First-principles data

At the DFT (r2SCAN) level, a Zn atom (bonded to 4 O; to 5 O without the defect; 3.73 Å from the defect) at interstitial H (charge -1; as H on metal; nearest metals Zn at 1.6 Å, Zn at 1.6 Å, Ga at 3.0 Å, Zn at 3.5 Å and Zn at 3.6 Å) in non-crystalline Ga-Zn oxide of metal composition Ga:Zn = 1:2 (remark: such values missed their lab check; a learned potential made the glass; usually not the lowest form at this charge; includes a lasting rearrangement of the glass) shows a ⁶⁷Zn C_Q of -17.5 MHz and an EFG asymmetry parameter η of 0.13.

At the DFT (PBEsol) level, a single Cl adatom supported on a MoTe2 monolayer sheet (remark: the same calculation in r2SCAN+rVV10 missed its lab check on barriers) shows an activation energy for adatom hopping along the easiest direction of 0.047 eV.

According to r2SCAN+rVV10, a lone Co adatom on the Ti-alloyed Ru(0001) surface, with Ti in 25% of top-layer sites (remark: not checked against measurements; the added element's arrangement is assumed) has an activation energy for adatom hopping along the easiest direction of 0.646 eV.

At the PBEsol ΔSCF on r2SCAN+rVV10 geometries level, a C atom (bonded to 3 H and N; one of 4 alike) of intact adsorbed Zr(NEtMe)4 on bare Mo(110) (coverage 0.65 per nm²) (remark: not checked against measurements) shows a core-level C 1s binding-energy shift (relative to C bonded to 3 H and N in gaseous Zr(NEtMe)4, a mean over 4 such atoms, after adding the adsorbate-free surface's work function) of -0.53 eV.

According to LAK on r2SCAN geometries, an O atom (bonded to 3 Ga at 1.83 to 1.94 Å) in non-crystalline Ga-Zn oxide of metal composition Ga:Zn = 5:1 (undefected host, quenched structure no. 8) (remark: such values missed their lab check; a learned potential made the glass; the sign means little, as η is near 1) has a C_Q(¹⁷O) of -4.96 MHz.

According to r2SCAN-D4//ωB97X-D3(BJ), the gas-phase oxidative addition Ru(cod)(CO)2 + SiH2Cl2 → Ru(SiH2Cl)(cod)Cl(CO)2 (cod: 1,5-cyclooctadiene) (remark: the same calculation in ωB97M-V missed its lab check on activation energies) has a 298 K activation enthalpy for the singlet channel measured from the separated-reactant asymptote of 1.4 kJ mol⁻¹.

According to r2SCAN-D4//ωB97X-D3(BJ), the gas-phase dissociative ionization e⁻ + Sb(NEtMe)2(OH) → Sb(NEtMe)(OH)⁺ + NEtMe + 2 e⁻ (remark: not checked against measurements) has a reaction threshold energy from thermochemistry at 0 K of 8.39 eV.

At the r2SCAN on r2SCAN+rVV10 geometries level, an Al atom (in CH3AlCl; bonded to C and Cl, and to 2 O of the surface) of the adsorbed product of the step O-H* + AlMe2Cl → O-AlMeCl* + CH4 on hydroxyl-terminated hexagonal La2O3(0001) with a surface OH density of 10.0 nm⁻² (0.83 nm⁻² coverage) (remark: one of several forms of this termination; the surface is metastable, as it has a lower form; the product may have lower forms; a little less sure, as it converged slowly) shows an atoms-in-molecules (AIM) charge on Al with the core vacancy present and its charge counted of 2.64 e and a Bader electrons gained by the adsorbate upon core-hole creation (overestimates the charge transfer) of 0.32.

According to DD-PBE0 on HSE06 geometries, a Mg atom occupying a B lattice site adjacent to a vacancy on the N sublattice (Mg_{B}–V_{N}) in c-BN (charge +1, spin 1/2, about C3v symmetry, nucleus: B with 4 N at 1.55 to 1.57 Å, 2.56 Å from the atom with the most spin, mean of 3 alike) has an isotropic ¹¹B hyperfine coupling constant of 2.36 MHz, a dipolar hyperfine coupling T of ¹¹B (A∥ = a_iso + 2T) of 0.73 MHz and a local spin population from Voronoi analysis of 0.003 electrons.

According to LAK on r2SCAN geometries, an O atom (bonded to 2 Ga and 1 Zn; 1.82 Å from the defect) at interstitial H (charge +1; as a hydroxyl; nearest metals Ga at 2.4 Å, Zn at 2.6 Å, Ga at 2.7 Å, Ga at 2.9 Å and Zn at 3.0 Å) in non-crystalline In–Ga–Zn oxide with [In]:[Ga]:[Zn] = 1:3:2 (remark: such values missed their lab check; a learned potential made the glass) has a C_Q(¹⁷O) of 4.02 MHz.

According to r2SCAN on PBEsol geometries, Fe on Al's site at the 1/2⟨110⟩ 60° dislocation in Al (No. 225) (Burgers vector b = 1/2⟨110⟩, ξ = ⟨110⟩, glide on (111), linear defect density of 1 per 8.5 Å) (remark: this method missed its lab check) has a binding energy to the dislocation (positive = attractive) of 0.25 eV.

At the harmonic transition-state theory on RPBE//rev-vdW-DF2 level, Ru(CO)5(a) → Ru(CO)4(a) + CO(a) on Al-terminated RuAl(100) with 6.2 adsorbed CO per nm² (cell cross-section 1.61 nm^2) (remark: any barrier to entering the layer is left out; may be too fast, as any rise to the separated fragments isn't counted) shows a log₁₀ of the reaction probability per gas-surface collision at 300 °C, without blocking by the layer of -8.3.

At the DFT (r2SCAN) level, interstitial Ru (Ru_{i}) in wurtzite GaN (No. 186) (in the q = 0 charge state) (remark: the ground state's spin is unsure) shows a QTAIM charge of a single N atom 1.8 Å away from the defect centre of -1.29 e, a QTAIM charge of a single N atom 2.2 Å away from the defect centre of -1.59 e, a q_Bader(Ga) averaged over 2 atoms 2.2 Å from the defect center of 1.34 e, a QTAIM charge of a single N atom 2.3 Å away from the defect centre of -1.59 e, a QTAIM charge of a single Ga atom 2.5 Å away from the defect centre of 1.60 e and a QTAIM charge of a single Ga atom 2.6 Å away from the defect centre of 1.60 e.

At the r2SCAN+rVV10 level, Nd-doped polar orthorhombic HfO2 (Pca2₁) with Nd on 6.25% of cation sites and charge-compensating vacancies on 1.56% of O sites ((111) film, 0% biaxial strain, Hf30Nd2O63 SQS cell, homogeneous polarization switching with polar and spacer layers interchanged) (remark: not checked against measurements) shows a ferroelectric switching energy barrier of 68.5 meV per formula unit, an energy difference between the reversed and initial states at fixed dopant positions of 24.3 meV per formula unit, a c-axis spontaneous polarization, half the polarization change on switching of 48.3 μC cm⁻² and a spontaneous polarization along the film normal of 28.1 μC cm⁻².

According to DFT (PBEsol), the band of the umbrella of CH3 bonded to Al (3 modes per cell) at the reacting site after the step O-SiMe3* + [AlMe2(OiPr)]2 → O-Al2Me3(OiPr)2* + SiMe4 (earlier: SiMe3(NMe2) binds at O-H and loses NMe2 as HNMe2) on α-cristobalite SiO2(101) surface with 4.9 single silanol groups per nm² (supercell cross-section 1.6 nm²) (remark: not checked against measurements; the product may have lower forms; rough, from few k-points) has an IR intensity per cell summed over both in-plane directions of 100 km/mol.

According to PBEsol + Landauer transport, 7 atomic layers of N-terminated rocksalt TaN(111) between CsCl-type RhAl(110) leads (bottom-to-top order, 8:12:8 commensurate interface supercell (surface cells per layer), max. strain 2.9%, layer-to-layer twist of close-packed rows 7°, then 7°) (remark: the same calculation in r2SCAN missed its lab check on sharp joins of pure metals; an idealized interface; a layer is distorted or partly rebuilt; this functional has a lower form) has a specific resistance of 42.6 fΩ m², an electron reflection coefficient R (mean) of 94.6 % and a G/A (Landauer) of 0.02222 ×10¹⁵ S/m².

At the harmonic transition-state theory on rev-vdW-DF2 level, the reaction Al(CH3)2Cl* → Al(CH3)2* + Cl* on Al/Ir-terminated IrAl(110) precovered with 7.8 Cl per nm² (1.02 nm² cell) (remark: this method missed its lab check on clean surfaces' barriers; the layer rearranges into a higher form than its reference, and a lower one may exist; no saddle was found on the path; may be too fast, as any rise to the separated fragments isn't counted) shows a log₁₀ of the reaction probability per gas-surface collision at 300 °C, without blocking by the layer of -23.0.

According to r2SCAN with HSE06 band edges, interstitial Pd in wurtzite BeO (P63mc) (remark: a lower state may be missing) has a zero-phonon energy for electron capture at a centre of charge +1 of 5.38 eV, a reorganisation energy λ for electron capture by a centre of charge +1 of 1.29 eV, an average vibrational quantum for electron capture by a centre of charge +1 of 97 meV, a classical ΔEb for nonradiative electron capture at charge +1 of 3.25 eV and a PL band width W(300 K) for electron capture by the +1 state of 0.85 eV.

According to DFT (r2SCAN), a Si atom occupying a C lattice site (Si_{C}) in CZr (No. 225) has a partial charge on silicon from Bader analysis of -1.32 e, a Si magnetic moment of 0 μB, a relaxation volume of 11.8 Å³ and a closest Si-Zr contact of 2.50 Å.

According to HISS, interstitial O near the a-Al2O3/a-SiO2 interface (5.6 Å into amorphous SiO2 from interface 1, bonded to 1 O + 1 Si at charge +1 and to 2 Si at charge -2) (remark: one site in one model; shallow levels aren't counted) has a q(EF = E_VBM), a-Al2O3 of 1 e and a thermodynamically stable charge state for EF at the a-Al2O3 CBM of -2 e.

According to PBEsol ΔSCF on r2SCAN+rVV10 geometries, a C atom (in C4H12N2Ti; bonded to 3 H and N; C-N 1.44 Å; one of 3 alike) of the adsorbed product of the step Ti(NMe2)3* → Ti(NMe2)2* + NMe2* (earlier: Ti(NMe2)4 dissociates at its bond to NMe2) on bare Cu(111) slab (1.14 nm⁻² coverage) (remark: its lab check passed, but had no case like this; the product may have lower forms) has a BE(C 1s) relative to the Fermi edge with single-line experimental calibration of 285.69 eV.

According to DFT (r2SCAN), a regular Si-Si bond with an added S atom near the SiO2/Si(001) interface (z = 0.2 Å into amorphous SiO2, with z = 0 at interface 2) (remark: one site in one model; one charge is only metastable; includes a wider rearrangement of the stack; the same calculation in HSE06 missed its lab check) has an ε(+2/+1) − E_VBM, Si of -0.18 eV, an ε(+2/0) − E_VBM, Si of -0.51 eV and an ε(+1/0) − E_VBM, Si of -0.84 eV.

According to HSE06 on r2SCAN geometries, an In atom (bonded to 6 O; 3.59 Å from the defect) at an O vacancy holding one H (charge +1; as H on metal; the missing O was bonded to 1 In and 2 Ga; nearest metals Ga at 1.8 Å, Ga at 1.9 Å, In at 2.1 Å, Ga at 3.0 Å and Ga at 3.3 Å) in non-crystalline In-Ga oxide of metal composition In:Ga = 1:2 (remark: such values missed their lab check, which had only other elements; a learned potential made the glass) has a ¹¹⁵In nuclear quadrupole coupling constant (C_Q) of -230 MHz.

According to r2SCAN+rVV10, the etch step (*NH)2(*O)Si(OH) + HF(g) + HF(g) → (*NH)2(*O)SiF + HF(g) + H2O(g) (HF replacing OH, with a second HF as the proton's relay) on amorphous Si2N2O with NH2, OH and NH surface densities of 1.7, 3.4 and 3.4 nm⁻², respectively (cleavage of the 1.62 Å bond of the Si initially coordinated by O at 1.62 and 1.66 Å and N at 1.70 and 1.73 Å, cell area 1.18 nm²) (remark: its edge-sharing tetrahedra may be unusually reactive; one patch of a glass that a learned potential made; one site of one small amorphous model; the surface is metastable, as it has a lower form) has a ΔE_ZPE (separated reactants → separated products) of 0.01 eV.